Computed values

* Cs1 Po1 (P6$_{3}$/mmc): PET-MAD-S 1.6 (machine-learned potential) Voigt–Reuss–Hill shear modulus 4.93 GPa, Hill Young's modulus E$_{H}$ 13.07 GPa, C11 15.57 GPa, C12 12.53 GPa, C13 3.20 GPa, C33 49.14 GPa
* CuAl2-type Ta2Ni (I4/mcm), (100) surface, 6.2 Å film: HSE06 hybrid DFT computed band gap E$_{g}$ 0.00 eV; vs lab value: bulk Ta2Ni (C16, I4/mcm): band gap 0 eV (a metal, no gap)